| Crystal | Symmetry | Case | Functional | Remark | Result |
|---|---|---|---|---|---|
| Au adatom at the S surface of suspended single-layer Janus 2H-MoSSe | - | - | rev-vdW-DF2 | such values missed their lab check | transition level above valence band (+1/0) 0.46 eV; transition level below conduction band (+1/0) 1.16 eV; transition level relative to the vacuum level (+1/0) -5.40 eV; transition level above valence band (0/-1) 1.60 eV; transition level below conduction band (0/-1) 0.01 eV; transition level relative to the vacuum level (0/-1) -4.26 eV |
| wurtzite-type Al₀.₇₅Sc₀.₂₅N with lanthanum substituted on 16.7% of the cation sites | - | (0001) layer biaxially strained by 0%, one Al₂₈Sc₁₂La₈N₄₈ quasirandom cell, no configurational averaging | r²SCAN+rVV10 | not checked against measurements | lattice constant a 3.364 Å; lattice constant c 5.207 Å |
| C₂H₆_ad → 2 CH₃_ad on N/Ti-terminated TiN(100) | - | - | harmonic transition-state theory on rev-vdW-DF2 | this method missed its lab check on barriers | log10 of the forward rate constant in s⁻¹ (200 °C) -17.5; log10 of the forward rate constant in s⁻¹ (300 °C) -12.4; log10 of the forward rate constant in s⁻¹ (400 °C) -8.8; log10 of the backward rate constant in s⁻¹ (300 °C, per site at unit coverages) -6.9; log10 of the reaction probability per collision from the gas (300 °C) -24.7 |
| the gas-phase oxidative addition Co(CO)2(NO) + H2O → CoH(OH)(CO)2(NO) | - | - | ωB97M-V//ωB97X-D3(BJ) | this method missed its lab check on transition metals' reaction enthalpies; spin-contaminated | reaction enthalpy at 298 K 82.7 kJ/mol; Gibbs energy of reaction at 100 °C and 1 bar 135.5 kJ/mol; Gibbs energy of reaction at 200 °C and 1 bar 149.6 kJ/mol; Gibbs energy of reaction at 300 °C and 1 bar 163.6 kJ/mol; Gibbs energy of reaction at 400 °C and 1 bar 177.3 kJ/mol |
| SiHN(C(CH₃)(NCH(CH₃)₂))(CH(CH₃)₂)* → SiN(C(CH₃)(NCH(CH₃)₂))(CH(CH₃)₂)* + H* on the Co/Si-terminated CoSi₂(110) surface | - | - | optB88-vdW//rev-vdW-DF2 | not checked against measurements | reaction energy (each species adsorbed separately) -0.41 eV |
| Rh | Fm3̄m, cubic | random distribution of interstitial oxygen, concentration of 12.0 per 100 host sites, no thermal vibrations, isotropic average | PBEsol + Kubo-Greenwood | not checked against measurements | residual resistivity 44.1 μΩ cm; residual resistivity per defect concentration 3.7 μΩ cm per % of sites |
| Mo₂N | I4₁/amd, tetragonal | Ag dissolved, chemical potentials bounded by the elemental phases or spontaneous vacancy formation, competing compounds not considered | r2SCAN meta-GGA | not checked against measurements; the host's order may not be its lowest; the perfect host can distort, which makes this less sure; a lower, rearranged form of the interstitial may be missing; this route is in doubt | equilibrium activation energy of diffusion as an interstitial, from its most stable site (Mo-rich) 6.79 eV; equilibrium activation energy of diffusion as an interstitial, from its most stable site (N-rich) 6.81 eV |
| the gas-phase dissociation ScH2⁺ → ScH⁺ + H | - | - | ωB97M-V//ωB97X-D3(BJ) | not checked against measurements; a ground state's spin is unsure | dissociation energy at 0 K 2.27 eV |
| free-standing (101)-oriented anatase TiO₂ film (I41/amd, 4 cation layers thick) | - | 2×1 slab model with a 39 Å² cross section, 4 HF added to each of its two faces | one-shot HSE06 on r²SCAN+rVV10 orbitals and geometries | not checked against measurements; some molecules are loosely bound and turn easily; sensitive to the arrangement of H; the k-mesh can miss a band edge | ionisation energy (face with the higher vacuum level) 9.54 eV; ionisation energy (face with the lower vacuum level) 9.08 eV |
| CuI (110) surface | - | vacancy left by removing a top Cu atom (originally bonded to 3 I) and 1 I, cell area 1.52 nm² | rev-vdW-DF2//r²SCAN+rVV10 | not checked against measurements; includes a rearrangement of the surface; the vacancy's form may be peculiar to r2SCAN+rVV10 | change in energy once the other metal atoms can change sites -0.82 eV |
| gas-phase DEA reaction GeF(OH) + e⁻ → Ge(OH)⁻ + F | - | - | r²SCAN-D4//ωB97X-D3(BJ) | not checked against measurements | thermochemical threshold energy at 0 K 4.92 eV |
| MeNH2 adsorbed on bare Ir(111) | - | molecularly adsorbed at 0.98 per nm² | vdW-DF2 | the same calculation in r2SCAN+rVV10 missed its lab check | adsorption energy (negative if bound) -1.11 eV |
| α-quartz SiO₂(0001) surface at a geminal hydroxyl coverage of 9.7 nm⁻² | - | F atom (bonded to Si of the surface) of reacted F2 (split into FHO (with OH from the slab, with no bond to the surface) and F (on Si)), adsorbed at a surface density of 0.70 × 10¹⁴ per cm² | PBEsol ΔSCF on r²SCAN+rVV10 geometries | not checked against measurements; other products may be lower | core-level F 1s binding-energy shift (relative to F bonded to F in gaseous F2) -4.33 eV |
| gaseous SiMe(NMe2)2 | - | name: bis(dimethylamido)(methyl)silicon | ωB97M-V//ωB97X-D3(BJ) | - | Si 3p share of the orbital emptied by vertical ionization 44 %; N 2p share of the orbital emptied by vertical ionization 20 %; Si 3s share of the orbital emptied by vertical ionization 15 %; C 2p share of the orbital emptied by vertical ionization 8 %; H 1s share of the orbital emptied by vertical ionization 7 %; root-mean-square radius of the orbital emptied by vertical ionization 1.9 Å |
| [Cd(H₂O)₇]²⁺ + H₂PO₄⁻ = [Cd(H₂PO₄)(H₂O)₅]⁺ + 2 H₂O (aqueous) | - | ligand, in any protonation state: phosphate | ωB97M-V/SMD//B3LYP-D4 with 12 explicit outer waters | this method missed its lab check; the method's mean absolute error on like measurements is 1.8 log units | log10 of the binding constant at 25 °C 2.0; standard Gibbs energy of reaction at 25 °C -11.5 kJ/mol |
| hydroxylated monoclinic HfO2(001), with 7.6 bridging OH per nm² | - | Hf atom (in C6H17HfN2O; bonded to 2 N and O, and to 3 O of the surface) of the adsorbed product of the step O-Hf(NEtMe)3* + H2O → O-Hf(NEtMe)2(OH)* + HNEtMe (earlier: Hf(NEtMe)4 binds at O-H and loses NEtMe as HNEtMe), coverage 0.95 per nm² | PBEsol ΔSCF on r²SCAN+rVV10 geometries | not checked against measurements; the product may have lower forms; less sure for a transition metal in a compound | core-level Hf 4f7/2 binding-energy shift (relative to Hf bonded to 4 N in gaseous Hf(NEtMe)4) 0.59 eV |
| gas-phase reaction Te(tBu)2 → TeH(tBu) + Me2C=CH2 | - | - | ωB97M-V//PBE0-D3(BJ) | not checked against measurements | reaction enthalpy at 298 K 71.8 kJ/mol; Gibbs energy of reaction at 298 K and 1 bar 15 kJ/mol; Gibbs energy of reaction at 500 K and 1 bar -25 kJ/mol; Gibbs energy of reaction at 700 K and 1 bar -65 kJ/mol |
| clean IrO₂(110) with adsorbed SiH₄ | - | molecularly adsorbed at 0.83 per nm² | RPBE | the thin slab distorts; at best metastable, as a reacted form is lower in r2SCAN+rVV10 | shortest bond from adsorbate H to surface Ir 1.63 Å |
| sinoite (Si₂ON₂) | - | chlorine interstitial (Clᵢ) | r2SCAN meta-GGA | the spin is unsure; a lower state may be missing | unpaired electrons (charge +1) 0.0; unpaired electrons (charge 0) 1; unpaired electrons (charge -1) 0.0; local moment on the Cl atom (charge 0, in its PAW sphere) 0.52 μB |
| Si(100)-(2×1) surface with one OH and one H per dimer and all OH groups aligned on one side of the row | - | reaction O-[C3H9Si]* + Ru(EtCp)2 → O-Ru(EtCp)* + [C3H9Si]EtCp (Ru(EtCp)2 = bis(ethylcyclopentadienyl)ruthenium) at a full inhibitor layer of (dimethylamino)trimethylsilane (bound by SiMe3(NMe2) + H* → SiC3H9* + C2H7N; 3.4 per nm²), less one molecule per cell,, 1.18 nm² slab cell, gas phase at 10 Pa | transition-state theory on r²SCAN+rVV10 | not checked against measurements; from a constrained structure, not a true saddle; with estimated vibrations | log10 of the prefactor of the reaction from the adsorbed state in s⁻¹ (250 °C) 11.1; log10 of the rate constant of the reaction from the adsorbed state in s⁻¹ (250 °C) -37.3 |
| TaBr + O⁺ + 2e⁻ channel in the electron ionization of gas-phase TaOBr | - | - | r²SCAN-D4//ωB97X-D3(BJ) | not checked against measurements; a ground state's spin is unsure | thermochemical threshold energy at 0 K 22.12 eV |
| non-crystalline InGaZnO₄ | - | O atom (bonded to 3 In; 3.25 Å from the defect) at an O vacancy (charge 0; the missing O was bonded to 3 In and 1 Ga; nearest metals Ga at 1.8 Å, In at 2.0 Å, In at 2.3 Å, In at 2.6 Å and Ga at 3.6 Å) | LAK on r²SCAN geometries | such values missed their lab check; a learned potential made the glass; it may ionize in a larger cell | quadrupole coupling C_Q of ¹⁷O 4.06 MHz |
| gaseous PtO3⁻ | - | anion of: platinum trioxide | ωB97M-V//ωB97X-D3(BJ) | - | ground-state spin multiplicity 2 |
| amorphous indium gallium zinc oxide with an atomic ratio of In:Ga:Zn = 2:1:1 | - | Ga atom (bonded to 4 O at 1.84 to 1.87 Å), quenched, defect-free, sample ID 7 | HSE06 on r²SCAN geometries | such values missed their lab check; a learned potential made the glass | quadrupole coupling C_Q of ⁷¹Ga 6.2 MHz |
| Cu | Fm-3m | free-standing 3.1 nm thick (111) film, 15 atomic layers, with 9 N atoms/nm² adsorbed in an ordered layer on the top face | r2SCAN meta-GGA | this method missed its lab check on elements' work functions; the adsorbed layer is unstable against desorbing as molecules | work function (mean of the top and bottom faces) 5.74 eV |
| amorphous indium gallium zinc oxide with an atomic ratio of In:Ga:Zn = 1:3:2 | - | O atom (neighbours Ga at 1.84 Å (which has 3 O), Zn at 1.94 Å (4 O), In at 2.07 Å (5 O); 2.95 Å from the defect) at an O vacancy holding one H (charge 0; as H on metal; the missing O was bonded to 3 Ga; nearest metals Ga at 1.8 Å, Ga at 1.8 Å, Ga at 2.0 Å, Ga at 3.5 Å and Zn at 3.5 Å) | LAK on r²SCAN geometries | not checked against measurements; a learned potential made the glass; it may ionize in a larger cell; this form is never the stable one in HSE06 | isotropic ¹⁷O hyperfine coupling -51.1 MHz; principal ¹⁷O hyperfine value (smallest in size) -42.4 MHz; principal ¹⁷O hyperfine value (middle in size) -42.8 MHz; principal ¹⁷O hyperfine value (largest in size) -68.1 MHz |
| gas-phase dissociative electron attachment e⁻ + WCl5(NEtMe) → WCl5 + NEtMe⁻ | - | - | B2GP-PLYP-D3(BJ)//ωB97X-D3(BJ) | not checked against measurements | thermochemical threshold energy at 0 K 1.99 eV |
| oxygen vacancy with incorporated fluorine near the interface between amorphous HfO₂ and the amorphous InGaZnO₄ beneath it | - | at a depth of 0.8 Å in amorphous InGaZnO₄ from interface 1 | HSE06 hybrid DFT | one site in one model; includes a wider rearrangement of the stack; not checked against measurements | binding energy (positive if bound) relative to a free F atom (charge +1 before and after) 5.90 eV |
| amorphous Ga-Zn oxide (Ga:Zn = 1:5) | - | Zn atom (bonded to 4 O; 2.71 Å from the defect) at an O vacancy holding one H (charge +1; as H on metal; the missing O was bonded to 4 Zn; nearest metals Zn at 1.8 Å, Zn at 1.9 Å, Zn at 1.9 Å, Zn at 2.7 Å and Ga at 3.8 Å) | r2SCAN meta-GGA | not checked against measurements; a learned potential made the glass; without the cell's charged background, about 0.2 eV higher per unit of positive charge; with the core hole its sign may differ | initial-state Zn 1s binding-energy shift (relative to its element's mean in the defect-free film) 0.60 eV; initial-state Zn 1s binding-energy shift (relative to the same atom without the defect) 0.49 eV |
| H interstitial in amorphous In-Zn-O (In:Zn = 2:1) | - | simulation cell of 168 atoms, sample ID 1, Fermi level at the conduction band bottom, energies vs. ½H₂ | DD-PBE0 | a learned potential made the glass; not checked against measurements; includes a lasting rearrangement of the glass | formation energy at the most stable site (charge -1, as a hydroxyl beside two trapped electrons) -0.56 eV |
| F-decorated interface (7.8 F/nm²) between two B20 CoSi(001) crystals | - | listed in order from bottom to top, close-packed rows aligned in plane | r2SCAN meta-GGA | an idealized interface | mean Bader charge of the interlayer's F atoms -0.89 e; shortest F-Si distance 1.60 Å; shortest F-Co distance 2.01 Å |
| gaseous GaC3Cl2H9OSi in the saturated vapor over solid Ga2(OSiMe3)2Cl4 | - | molecular crystal, space group P21/c, 2 formula units per primitive cell, hypothetical packing copied from the Al analogue | rev-vdW-DF2 | this method missed its lab check on differences between like compounds; melting and decomposition are ignored; this method overstates metal-organics' vapor pressures, on average over tenfold; this functional's sublimation energies depend on the pseudopotentials | mole fraction (at the temperature where the vapor pressure is 1 Torr) 2.1e-09 |